Calculated properties

crystal & case & method & net spin on the atom (in its Voronoi cell) [electrons] \\
\hline
diamond cubic Si & nearest-neighbor Fe$_{i}$–In$_{Si}$ pair, charge 0, spin 3/2, about C2v symmetry, nucleus: Si with 4 Si at 2.35 to 2.36 Å, 5.95 Å from the atom with the most spin, mean of 2 alike & r2SCAN on HSE06 geometries & 0.017 \\